{"compound": "MoNi₃Zn₂", "space_group": "P4/mmm, #123", "method": "r2SCAN meta-GGA", "absolute value of the nuclear quadrupole coupling constant of zinc [MHz]": 3.30, "frequency of the uppermost Zn NQR line [MHz]": 0.990}
{"compound": "RbBaPTe₄", "space_group": "P2₁/m, #11", "method": "r2SCAN+rVV10", "absolute value of the nuclear quadrupole coupling constant of barium [MHz]": 37.1, "frequency of the uppermost Ba NQR line [MHz]": 18.5, "electric field gradient Vzz at P [×10²¹ V/m²]": 1.15, "EFG asymmetry parameter η at the P site": 0.49}
{"compound": "Hf2TiNi4Sb4", "space_group": "I-42m", "method": "r2SCAN meta-GGA", "absolute value of the nuclear quadrupole coupling constant of titanium [MHz]": 2.59, "frequency of the uppermost Ti NQR line [MHz]": 0.556, "electric field gradient Vzz at Ni [×10²¹ V/m²]": 2.70, "EFG asymmetry parameter η at the Ni site": 0.94, "absolute value of the nuclear quadrupole coupling constant of nickel [MHz]": 10.6, "frequency of the uppermost Ni NQR line [MHz]": 6.01}
{"compound": "MgV₄O₉", "space_group": "P4/n, #85", "method": "r2SCAN+U", "absolute value of the nuclear quadrupole coupling constant of vanadium [MHz]": 8.65, "frequency of the uppermost V NQR line [MHz]": 1.80}
{"compound": "LaCu₂Si₂", "space_group": "I4/mmm, #139", "method": "r2SCAN meta-GGA", "absolute value of the nuclear quadrupole coupling constant of copper [MHz]": 7.83, "frequency of the uppermost Cu NQR line [MHz]": 3.92, "electric field gradient Vzz at Si [×10²¹ V/m²]": 2.12, "EFG asymmetry parameter η at the Si site": 0.00}
{"compound": "Sr₂CoInO₅", "space_group": "Cmc2₁, #36", "method": "r2SCAN+U", "absolute value of the nuclear quadrupole coupling constant of indium [MHz]": 101, "frequency of the uppermost In NQR line [MHz]": 16.1}
{"compound": "Sc₂ZrIr", "space_group": "Cmcm, #63", "method": "r2SCAN meta-GGA", "absolute value of the nuclear quadrupole coupling constant of zirconium [MHz]": 36.4, "frequency of the uppermost Zr NQR line [MHz]": 9.67}
{"compound": "RbOsV2O8", "space_group": "C2/m", "method": "r2SCAN meta-GGA", "absolute value of the nuclear quadrupole coupling constant of vanadium [MHz]": 2.78, "frequency of the uppermost V NQR line [MHz]": 0.538}
{"compound": "RbLiBaCl4", "space_group": "P21/m", "method": "r2SCAN+rVV10", "absolute value of the nuclear quadrupole coupling constant of lithium [MHz]": 0.037, "frequency of the uppermost Li NQR line [MHz]": 0.020, "electric field gradient Vzz at Ba [×10²¹ V/m²]": -6.93, "EFG asymmetry parameter η at the Ba site": 0.45, "absolute value of the nuclear quadrupole coupling constant of barium [MHz]": 39.5, "frequency of the uppermost Ba NQR line [MHz]": 20.4}
{"compound": "Rb₂ScPu₃O₁₂", "space_group": "C2/m, #12", "method": "r2SCAN+U", "absolute value of the nuclear quadrupole coupling constant of scandium [MHz]": 12.4, "frequency of the uppermost Sc NQR line [MHz]": 2.58}
{"compound": "MgGaIO₆", "space_group": "P3̄1c, #163", "method": "r2SCAN meta-GGA", "absolute value of the nuclear quadrupole coupling constant of gallium [MHz]": 10.9, "frequency of the uppermost Ga NQR line [MHz]": 5.44, "electric field gradient Vzz at I [×10²¹ V/m²]": 1.80, "EFG asymmetry parameter η at the I site": 0.00, "absolute value of the nuclear quadrupole coupling constant of iodine [MHz]": 29.9, "frequency of the uppermost I NQR line [MHz]": 8.96}
{"compound": "Na₂SrMg(PO₄)₂", "space_group": "C2/c, #15", "method": "r2SCAN meta-GGA", "absolute value of the nuclear quadrupole coupling constant of strontium [MHz]": 27.2, "frequency of the uppermost Sr NQR line [MHz]": 4.33, "electric field gradient Vzz at Mg [×10²¹ V/m²]": 0.48, "EFG asymmetry parameter η at the Mg site": 0.66, "absolute value of the nuclear quadrupole coupling constant of magnesium [MHz]": 2.32, "frequency of the uppermost Mg NQR line [MHz]": 0.649}
{"compound": "V₂Co₉Ga", "space_group": "P4/mmm, #123", "method": "r2SCAN meta-GGA", "absolute value of the nuclear quadrupole coupling constant of gallium [MHz]": 3.45, "frequency of the uppermost Ga NQR line [MHz]": 1.73}
{"compound": "LuAc₂SbO₇", "space_group": "Imma, #74", "method": "r2SCAN meta-GGA", "absolute value of the nuclear quadrupole coupling constant of antimony [MHz]": 165, "frequency of the uppermost Sb NQR line [MHz]": 49.1}
{"compound": "CaTaF₇", "space_group": "P2₁/m, #11", "method": "r2SCAN meta-GGA", "absolute value of the nuclear quadrupole coupling constant of tantalum [MHz]": 620, "frequency of the uppermost Ta NQR line [MHz]": 132}
{"compound": "Na2MgB4N4H20", "space_group": "I41/a", "method": "r2SCAN meta-GGA", "absolute value of the nuclear quadrupole coupling constant of magnesium [MHz]": 2.01, "frequency of the uppermost Mg NQR line [MHz]": 0.604, "electric field gradient Vzz at B [×10²¹ V/m²]": 0.70, "EFG asymmetry parameter η at the B site": 0.24, "absolute value of the nuclear quadrupole coupling constant of boron [MHz]": 0.683, "frequency of the uppermost B NQR line [MHz]": 0.345}
{"compound": "Rb₂Pu₂HfSe₆", "space_group": "C2/m, #12", "method": "r2SCAN+rVV10", "absolute value of the nuclear quadrupole coupling constant of hafnium [MHz]": 169, "frequency of the uppermost Hf NQR line [MHz]": 35.8}
{"compound": "CsCrCl₃", "space_group": "C2/c, #15", "method": "r2SCAN+U+rVV10", "absolute value of the nuclear quadrupole coupling constant of chromium [MHz]": 25.0, "frequency of the uppermost Cr NQR line [MHz]": 12.8}
{"compound": "Sr₂LaMoO₆", "space_group": "C2/m, #12", "method": "r2SCAN+U", "absolute value of the nuclear quadrupole coupling constant of lanthanum [MHz]": 59.4, "frequency of the uppermost La NQR line [MHz]": 12.1, "electric field gradient Vzz at Mo [×10²¹ V/m²]": 6.89, "EFG asymmetry parameter η at the Mo site": 0.17, "absolute value of the nuclear quadrupole coupling constant of molybdenum [MHz]": 3.66, "frequency of the uppermost Mo NQR line [MHz]": 1.09}
{"compound": "AcMo(BO₃)₂", "space_group": "R3̄, #148", "method": "r2SCAN+U", "absolute value of the nuclear quadrupole coupling constant of oxygen [MHz]": 3.80, "frequency of the uppermost O NQR line [MHz]": 1.02}
{"compound": "Ni₅Cu₂Zn", "space_group": "I4/mmm, #139", "method": "r2SCAN meta-GGA", "absolute value of the nuclear quadrupole coupling constant of zinc [MHz]": 1.57, "frequency of the uppermost Zn NQR line [MHz]": 0.471}
{"compound": "CeMn₂Ge₄O₁₂", "space_group": "P4/nbm, #125", "method": "r2SCAN+U", "absolute value of the nuclear quadrupole coupling constant of germanium [MHz]": 36.9, "frequency of the uppermost Ge NQR line [MHz]": 6.10}
{"compound": "La6GeBi2Te3", "space_group": "C2/m", "method": "r2SCAN+rVV10", "absolute value of the nuclear quadrupole coupling constant of bismuth [MHz]": 43.7, "frequency of the uppermost Bi NQR line [MHz]": 7.26}
{"compound": "Rb₂MnVS₄", "space_group": "Fddd, #70", "method": "r2SCAN+rVV10", "absolute value of the nuclear quadrupole coupling constant of manganese [MHz]": 33.1, "frequency of the uppermost Mn NQR line [MHz]": 9.81, "electric field gradient Vzz at V [×10²¹ V/m²]": -7.78, "EFG asymmetry parameter η at the V site": 0.30, "absolute value of the nuclear quadrupole coupling constant of vanadium [MHz]": 9.78, "frequency of the uppermost V NQR line [MHz]": 2.08}